DFT results

orthorhombic Ca₂AgZn₃Sn₄ in No. 21, tin-site lead (site 2 of 3), 1 of 12 replaced; DFT (r2SCAN); density of states within about 0.4 eV of the Fermi level 0.235 states/eV per atom